First-principles data

amorphous InGaZnO4 (cooled at 270 K/ps), O atom (neighbours Ga at 1.80 Å (which has 4 O), Zn at 2.00 Å (5 O), In at 2.11 Å (6 O)), defect-free, quenched sample 7, 1 eV broadening, energy scale calibrated to ZnO's measured peak by r²SCAN with half a core hole (remark: not checked against measurements; a learned potential made the glass) -> absolute height of the 1st of 3 peaks in the oxygen K-edge absorption spectrum 1.03 Mb, O K-edge XAS peak cross-section (peak 2 of 3) 0.84 Mb, σ_abs at the 3rd of 3 O K-edge peaks 0.78 Mb
amorphous Ga-Zn-O with Ga:Zn = 1:2, O atom (neighbours Zn at 1.86 Å (which has 4 O), Zn at 1.88 Å (4 O), Zn at 1.91 Å (4 O)), defect-free, quenched sample 5, 1 eV broadening, energy scale calibrated to ZnO's measured peak by r²SCAN with a full core hole (remark: not checked against measurements; a learned potential made the glass) -> absolute height of the 1st of 5 peaks in the oxygen K-edge absorption spectrum 0.96 Mb, O K-edge XAS peak cross-section (peak 2 of 5) 0.92 Mb, σ_abs at the 3rd of 5 O K-edge peaks 0.57 Mb, cross section at the 4th of 5 maxima in the O K-edge XANES 0.44 Mb, cross section at the 5th of 5 maxima in the O K-edge XANES 0.45 Mb
amorphous In-Ga oxide (In:Ga = 1:2), O atom (neighbours Ga at 1.84 Å (which has 4 O), In at 2.03 Å (4 O), In at 2.23 Å (4 O); 3.54 Å from the defect) at an O vacancy (charge 0; the missing O was bonded to 1 In and 2 Ga; nearest metals In at 1.6 Å, Ga at 1.7 Å, Ga at 2.4 Å, Ga at 3.2 Å and Ga at 3.7 Å), 1 eV broadening, energy scale calibrated to ZnO's measured peak by LAK with a full core hole on r²SCAN geometries (remark: not checked against measurements; a learned potential made the glass) -> absolute height of the 1st of 4 peaks in the oxygen K-edge absorption spectrum 0.86 Mb, O K-edge XAS peak cross-section (peak 2 of 4) 0.71 Mb, σ_abs at the 3rd of 4 O K-edge peaks 0.72 Mb, cross section at the 4th of 4 maxima in the O K-edge XANES 0.54 Mb
amorphous In-Zn-O with In:Zn = 2:1, O atom (neighbours In at 2.12 Å (which has 5 O), In at 2.13 Å (5 O), In at 2.42 Å (5 O), In at 2.49 Å (6 O); 2.44 Å from the defect) at an O vacancy (charge +2; the missing O was bonded to 4 In; nearest metals In at 2.4 Å, In at 2.4 Å, In at 2.7 Å, In at 2.9 Å and Zn at 3.6 Å), 1 eV broadening, energy scale calibrated to ZnO's measured peak by LAK with a full core hole on r²SCAN geometries (remark: not checked against measurements; a learned potential made the glass) -> absolute height of the 1st of 3 peaks in the oxygen K-edge absorption spectrum 0.91 Mb, O K-edge XAS peak cross-section (peak 2 of 3) 0.69 Mb, σ_abs at the 3rd of 3 O K-edge peaks 0.35 Mb
amorphous In-Zn-O with In:Zn = 1:5, O atom (neighbours Zn at 1.98 Å (which has 4 O), Zn at 2.05 Å (4 O), Zn at 2.05 Å (4 O), In at 2.22 Å (5 O); 2.46 Å from the defect) at an O vacancy (charge +2; the missing O was bonded to 1 In and 3 Zn; nearest metals Zn at 2.2 Å, In at 2.3 Å, Zn at 2.3 Å, Zn at 2.5 Å and Zn at 3.3 Å), 1 eV broadening, energy scale calibrated to ZnO's measured peak by r²SCAN with a full core hole (remark: not checked against measurements; a learned potential made the glass) -> O K-edge peak absorption cross section (single peak) 1.20 Mb
amorphous In-Zn-O with In:Zn = 5:1, O atom (neighbours Zn at 2.05 Å (which has 5 O), In at 2.12 Å (6 O), In at 2.20 Å (6 O), In at 2.28 Å (6 O)), defect-free, quenched sample 1, 1 eV broadening, energy scale calibrated to ZnO's measured peak by LAK with a full core hole on r²SCAN geometries (remark: not checked against measurements; a learned potential made the glass) -> absolute height of the 1st of 3 peaks in the oxygen K-edge absorption spectrum 0.91 Mb, O K-edge XAS peak cross-section (peak 2 of 3) 0.87 Mb, σ_abs at the 3rd of 3 O K-edge peaks 0.75 Mb
amorphous In-Ga-Zn oxide (In:Ga:Zn = 3:2:1), O atom (neighbours Ga at 1.86 Å (which has 4 O), In at 2.16 Å (5 O), In at 2.46 Å (6 O); 2.06 Å from the defect) at an O vacancy (charge +2; the missing O was bonded to 2 In and 1 Ga; nearest metals Ga at 2.1 Å, In at 2.4 Å, In at 2.4 Å, In at 3.5 Å and Ga at 3.7 Å), 1 eV broadening, energy scale calibrated to ZnO's measured peak by r²SCAN with a full core hole (remark: not checked against measurements; a learned potential made the glass) -> O K-edge peak absorption cross section (single peak) 1.05 Mb
amorphous In-Ga-O with In:Ga = 1:5, O atom (neighbours Ga at 1.95 Å (which has 5 O), In at 2.08 Å (5 O), In at 2.09 Å (6 O), Ga at 2.27 Å (5 O)), defect-free, quenched sample 1, 1 eV broadening, energy scale calibrated to ZnO's measured peak by r²SCAN with half a core hole (remark: not checked against measurements; a learned potential made the glass) -> absolute height of the 1st of 3 peaks in the oxygen K-edge absorption spectrum 0.97 Mb, O K-edge XAS peak cross-section (peak 2 of 3) 1.00 Mb, σ_abs at the 3rd of 3 O K-edge peaks 0.80 Mb
amorphous In-Ga-O with In:Ga = 2:1, O atom (neighbours Ga at 1.91 Å (which has 4 O), Ga at 1.92 Å (4 O), In at 2.24 Å (6 O), In at 2.26 Å (6 O)), defect-free, quenched sample 1, 1 eV broadening, energy scale calibrated to ZnO's measured peak by r²SCAN with half a core hole (remark: not checked against measurements; a learned potential made the glass) -> absolute height of the 1st of 3 peaks in the oxygen K-edge absorption spectrum 1.19 Mb, O K-edge XAS peak cross-section (peak 2 of 3) 1.12 Mb, σ_abs at the 3rd of 3 O K-edge peaks 0.47 Mb
a-In–Ga–Zn–O with cation ratio In:Ga:Zn = 2:3:1, O atom (neighbours Ga at 1.88 Å (which has 5 O), Ga at 1.88 Å (4 O), In at 2.15 Å (6 O), Zn at 2.33 Å (5 O)), defect-free, quenched sample 6, 1 eV broadening, energy scale calibrated to ZnO's measured peak by r²SCAN with half a core hole (remark: not checked against measurements; a learned potential made the glass) -> absolute height of the 1st of 2 peaks in the oxygen K-edge absorption spectrum 1.75 Mb, O K-edge XAS peak cross-section (peak 2 of 2) 1.08 Mb
a-In–Ga–Zn–O with cation ratio In:Ga:Zn = 3:1:2, O atom (neighbours Ga at 1.99 Å (which has 5 O), Ga at 2.02 Å (5 O), Zn at 2.12 Å (4 O), In at 2.25 Å (6 O)), defect-free, quenched sample 7, 1 eV broadening, energy scale calibrated to ZnO's measured peak by LAK with a full core hole on r²SCAN geometries (remark: not checked against measurements; a learned potential made the glass) -> absolute height of the 1st of 3 peaks in the oxygen K-edge absorption spectrum 1.09 Mb, O K-edge XAS peak cross-section (peak 2 of 3) 0.62 Mb, σ_abs at the 3rd of 3 O K-edge peaks 0.49 Mb
amorphous In-Ga-Zn oxide (In:Ga:Zn = 1:4:1), O atom (neighbours Ga at 1.88 Å (which has 4 O), Ga at 1.96 Å (5 O), Ga at 2.02 Å (5 O); 2.61 Å from the defect) at an O vacancy (charge +2; the missing O was bonded to 1 In and 2 Ga; nearest metals In at 1.8 Å, Ga at 2.2 Å, Ga at 2.5 Å, In at 3.2 Å and Ga at 3.5 Å), 1 eV broadening, energy scale calibrated to ZnO's measured peak by r²SCAN with half a core hole (remark: not checked against measurements; a learned potential made the glass; includes a lasting rearrangement of the glass) -> absolute height of the 1st of 4 peaks in the oxygen K-edge absorption spectrum 1.20 Mb, O K-edge XAS peak cross-section (peak 2 of 4) 1.09 Mb, σ_abs at the 3rd of 4 O K-edge peaks 0.92 Mb, cross section at the 4th of 4 maxima in the O K-edge XANES 0.74 Mb
amorphous In-Ga-O with In:Ga = 1:1, O atom (neighbours Ga at 1.89 Å (which has 5 O), Ga at 1.89 Å (4 O), In at 2.10 Å (5 O)), defect-free, quenched sample 6, 1 eV broadening, energy scale calibrated to ZnO's measured peak by LAK with a full core hole on r²SCAN geometries (remark: not checked against measurements; a learned potential made the glass) -> absolute height of the 1st of 2 peaks in the oxygen K-edge absorption spectrum 1.03 Mb, O K-edge XAS peak cross-section (peak 2 of 2) 0.87 Mb
amorphous Ga-Zn-O with Ga:Zn = 1:1, O atom (neighbours Ga at 1.88 Å (which has 4 O), Ga at 1.92 Å (4 O), Ga at 1.98 Å (4 O); 1.92 Å from the defect) at an O vacancy (charge +2; the missing O was bonded to 2 Ga and 2 Zn; nearest metals Ga at 1.8 Å, Ga at 2.4 Å, Zn at 2.5 Å, Zn at 2.8 Å and Zn at 2.8 Å), 1 eV broadening, energy scale calibrated to ZnO's measured peak by r²SCAN with a full core hole (remark: not checked against measurements; a learned potential made the glass; includes a lasting rearrangement of the glass) -> absolute height of the 1st of 3 peaks in the oxygen K-edge absorption spectrum 1.21 Mb, O K-edge XAS peak cross-section (peak 2 of 3) 1.11 Mb, σ_abs at the 3rd of 3 O K-edge peaks 0.66 Mb
amorphous In-Zn-O with In:Zn = 1:3, O atom (neighbours Zn at 1.94 Å (which has 4 O), Zn at 1.99 Å (4 O), Zn at 2.06 Å (4 O), Zn at 2.07 Å (4 O); 3.94 Å from the defect) at an O vacancy (charge 0; the missing O was bonded to 4 Zn; nearest metals Zn at 1.2 Å, Zn at 1.5 Å, Zn at 2.6 Å, Zn at 3.0 Å and Zn at 3.0 Å), 1 eV broadening, energy scale calibrated to ZnO's measured peak by r²SCAN with half a core hole (remark: not checked against measurements; a learned potential made the glass; it may ionize in a larger cell; includes a lasting rearrangement of the glass) -> O K-edge peak absorption cross section (single peak) 1.19 Mb
a-In–Ga–Zn–O with cation ratio In:Ga:Zn = 2:1:3, O atom (neighbours Zn at 1.93 Å (which has 3 O), Zn at 1.99 Å (4 O), Zn at 2.03 Å (4 O), Zn at 2.04 Å (4 O)), defect-free, quenched sample 7, 1 eV broadening, energy scale calibrated to ZnO's measured peak by r²SCAN with half a core hole (remark: not checked against measurements; a learned potential made the glass) -> absolute height of the 1st of 2 peaks in the oxygen K-edge absorption spectrum 1.30 Mb, O K-edge XAS peak cross-section (peak 2 of 2) 1.07 Mb
amorphous Ga-Zn-O with Ga:Zn = 5:1, O atom (neighbours Ga at 1.78 Å (which has 4 O), Ga at 1.87 Å (5 O), Ga at 2.09 Å (6 O)), defect-free, quenched sample 7, 1 eV broadening, energy scale calibrated to ZnO's measured peak by r²SCAN with a full core hole (remark: not checked against measurements; a learned potential made the glass) -> absolute height of the 1st of 3 peaks in the oxygen K-edge absorption spectrum 1.06 Mb, O K-edge XAS peak cross-section (peak 2 of 3) 0.75 Mb, σ_abs at the 3rd of 3 O K-edge peaks 0.77 Mb
amorphous Ga-Zn-O with Ga:Zn = 2:1, O atom (neighbours Ga at 1.84 Å (which has 4 O), Ga at 1.87 Å (4 O), Ga at 1.95 Å (5 O)), defect-free, quenched sample 4, 1 eV broadening, energy scale calibrated to ZnO's measured peak by r²SCAN with a full core hole (remark: not checked against measurements; a learned potential made the glass) -> absolute height of the 1st of 2 peaks in the oxygen K-edge absorption spectrum 1.18 Mb, O K-edge XAS peak cross-section (peak 2 of 2) 1.00 Mb
amorphous In-Ga-Zn oxide (In:Ga:Zn = 1:1:2), O atom (neighbours Zn at 1.96 Å (which has 4 O), Zn at 2.04 Å (4 O), In at 2.15 Å (6 O), In at 2.15 Å (5 O)), defect-free, quenched sample 6, 1 eV broadening, energy scale calibrated to ZnO's measured peak by LAK with a full core hole on r²SCAN geometries (remark: not checked against measurements; a learned potential made the glass) -> absolute height of the 1st of 3 peaks in the oxygen K-edge absorption spectrum 0.80 Mb, O K-edge XAS peak cross-section (peak 2 of 3) 0.92 Mb, σ_abs at the 3rd of 3 O K-edge peaks 0.40 Mb
a-In–Ga–Zn–O with cation ratio In:Ga:Zn = 4:1:1, O atom (of a hydroxyl; neighbours Ga at 2.12 Å (which has 5 O), In at 2.19 Å (6 O), In at 2.29 Å (6 O); H at 0.986 Å; 0.99 Å from the defect) at interstitial H (charge +1; as a hydroxyl; nearest metals Ga at 2.7 Å, Ga at 2.7 Å, In at 2.8 Å, In at 2.8 Å and In at 3.0 Å), 1 eV broadening, energy scale calibrated to ZnO's measured peak by r²SCAN with half a core hole (remark: not checked against measurements; a learned potential made the glass) -> absolute height of the 1st of 3 peaks in the oxygen K-edge absorption spectrum 0.72 Mb, O K-edge XAS peak cross-section (peak 2 of 3) 1.22 Mb, σ_abs at the 3rd of 3 O K-edge peaks 1.37 Mb
amorphous Ga-Zn-O with Ga:Zn = 1:5, O atom (neighbours Zn at 1.98 Å (which has 4 O), Zn at 2.00 Å (4 O), Zn at 2.03 Å (4 O), Zn at 2.04 Å (4 O)), defect-free, quenched sample 4, 1 eV broadening, energy scale calibrated to ZnO's measured peak by r²SCAN with a full core hole (remark: not checked against measurements; a learned potential made the glass) -> absolute height of the 1st of 4 peaks in the oxygen K-edge absorption spectrum 1.34 Mb, O K-edge XAS peak cross-section (peak 2 of 4) 0.90 Mb, σ_abs at the 3rd of 4 O K-edge peaks 0.42 Mb, cross section at the 4th of 4 maxima in the O K-edge XANES 0.41 Mb
amorphous Ga2O3, O atom (neighbours Ga at 1.84 Å (which has 4 O), Ga at 1.86 Å (4 O), Ga at 1.98 Å (3 O); 2.16 Å from the defect) at an O vacancy (charge 0; the missing O was bonded to 3 Ga; nearest metals Ga at 1.4 Å, Ga at 1.6 Å, Ga at 2.3 Å, Ga at 3.1 Å and Ga at 3.6 Å), 1 eV broadening, energy scale calibrated to ZnO's measured peak by r²SCAN with half a core hole (remark: not checked against measurements; a learned potential made the glass) -> absolute height of the 1st of 3 peaks in the oxygen K-edge absorption spectrum 1.30 Mb, O K-edge XAS peak cross-section (peak 2 of 3) 1.05 Mb, σ_abs at the 3rd of 3 O K-edge peaks 0.51 Mb
a-In–Ga–Zn–O with cation ratio In:Ga:Zn = 1:3:6, O atom (neighbours Zn at 1.90 Å (which has 4 O), Zn at 1.92 Å (4 O), Zn at 1.96 Å (4 O), Zn at 2.34 Å (4 O); 2.35 Å from the defect) at an O vacancy (charge 0; the missing O was bonded to 1 Ga and 3 Zn; nearest metals Zn at 1.5 Å, Ga at 1.6 Å, Zn at 2.0 Å, Zn at 2.7 Å and Zn at 3.5 Å), 1 eV broadening, energy scale calibrated to ZnO's measured peak by r²SCAN with half a core hole (remark: not checked against measurements; a learned potential made the glass) -> absolute height of the 1st of 3 peaks in the oxygen K-edge absorption spectrum 1.15 Mb, O K-edge XAS peak cross-section (peak 2 of 3) 0.92 Mb, σ_abs at the 3rd of 3 O K-edge peaks 0.58 Mb
a-In–Ga–Zn–O with cation ratio In:Ga:Zn = 2:1:1, O atom (neighbours Ga at 1.85 Å (which has 3 O), Zn at 1.93 Å (5 O), In at 2.07 Å (5 O); 2.33 Å from the defect) at an O vacancy (charge 0; the missing O was bonded to 1 In and 2 Ga; nearest metals Ga at 1.1 Å, Ga at 1.7 Å, In at 2.6 Å, In at 3.0 Å and Zn at 3.3 Å), 1 eV broadening, energy scale calibrated to ZnO's measured peak by LAK with a full core hole on r²SCAN geometries (remark: not checked against measurements; a learned potential made the glass) -> absolute height of the 1st of 5 peaks in the oxygen K-edge absorption spectrum 0.44 Mb, O K-edge XAS peak cross-section (peak 2 of 5) 0.91 Mb, σ_abs at the 3rd of 5 O K-edge peaks 0.70 Mb, cross section at the 4th of 5 maxima in the O K-edge XANES 0.79 Mb, cross section at the 5th of 5 maxima in the O K-edge XANES 0.46 Mb